First-principles data

A (110)-oriented slab of IrCoCuAl (about 8 Å thick, with ruthenium in place of the outermost aluminum) was studied in HSE03, where its net moment equals 0.84 μB per atom. SrPtAl<sub>3</sub> in Fmm2 was studied in PET-OMAD-S (machine-learned potential), where its shear modulus (Hill average) equals 32.50 GPa, its Young's modulus (Hill average) equals 84.97 GPa, its Poisson's ratio (Hill average) equals 0.307, its longitudinal speed of sound in a polycrystal equals 4.446 km/s, its transverse speed of sound in a polycrystal equals 2.345 km/s and its elastic Debye temperature equals 285.5 K. Within r²SCAN, the Hf<sub>3</sub>RhCo<sub>2</sub> (010) surface in Cmmm (13.4-Å-thick slab) is found to have a calculated band gap of 0.00 eV. The (110) surface of Ti5In4Ga in P4/mmm (6.2 Å film) was studied in GGA-PBEsol, where its surface energy equals 1.49 J/m². Within LC-ωPBE, In<sub>2</sub>Al<sub>6</sub>As<sub>7</sub>Sb in P3m1 (remark: doubtful) is found to have a calculated widest gap near the Fermi level of 4.416 eV and a calculated gap between filled and empty levels of 4.416 eV. Within r2SCAN+rVV10+SOC, Au substituting for Zn in ScZr2Rh4Zn in R-3m (1 in 4) (remark: doubtful: it includes the strain energy of another functional's geometry) is found to have a substitution energy of 0.11 eV. Within r²SCAN, a neutral palladium vacancy (V<sub>Pd</sub>) in Ta<sub>2</sub>PdSe<sub>6</sub> in C2/m (supercell size: 45 atoms, reference: pure elements) (remark: doubtful: it includes the strain energy of another functional's geometry) is found to have a defect formation energy of 2.17 eV. A neutral phosphorus vacancy (V<sub>P</sub>) (site 2 of 3) in Al<sub>6</sub>N<sub>2</sub>P<sub>3</sub>As in Cm (supercell size: 36 atoms, reference: pure elements) was studied in PET-MAD-S 1.6 (machine-learned potential), where its defect formation energy equals 3.39 eV. LaY<sub>5</sub>C<sub>3</sub>Se<sub>3</sub> in Cm was studied in r²SCAN, where its elastic Debye temperature equals 405.4 K. The (100) surface of Cu2GeS3 in Imm2 (3.7 Å film) was studied in r2SCAN+SOC (remark: doubtful: it includes the strain energy of another functional's geometry), where its surface energy equals 0.37 J/m². Pd3Cu3Sn2 in Pmm2 was studied in r²SCAN, where its lattice constant a equals 4.506 Å, its lattice constant b equals 5.768 Å and its lattice constant c equals 4.649 Å. Bi substituting for Ti in Sr3Ti2RhO9 in P-3m1 (1 in 6) was studied in r²SCAN, where its lattice constant a equals 5.578 Å, its lattice constant c equals 6.827 Å, its mean distance from the doped site to its 6 nearest neighbours equals 2.047 Å and its change in volume per atom equals 2.727 %.